Simulation summary

## ZnIrLa(112̄0) in P6̄m2, No. 187, 4.3 Å film
r2SCAN results
WF: 2.97 eV

## dicobalt germanide in P4/nmm, No. 129
HSE06 results
net magnetic moment μ: 1.14 μB per atom

## MnNb in Pm3̄m, No. 221
PBEsol+SOC results
DOS near EF (about ±0.4 eV): 0.522 states/eV per atom

## Bi₂As₂Se₃O₄ in Amm2, No. 38
SevenNet-l3i5 (machine-learned potential) results
heat of formation: -0.65 eV per atom

## CaRhAl5 in P4/mmm, Na substituting for Ca, 1 in 4
HSE06 results
substitution energy E_sub: 1.50 eV

## HgCd₂SSe₂ in Cmc2₁, No. 36
PBEsol results
ΘD (elastic): 174.1 K

## Ni₄YSb₂(100) in P4₂/mnm, No. 136, 3.7 Å film
r2SCAN+rVV10 results
DOS near EF (about ±0.2 eV): 1.291 states/eV per atom

## SnGa₂Pt₇(100) in I4/mmm, No. 139, 4.0 Å film
r2SCAN results
calculated VBM–CBM gap: 0.00 eV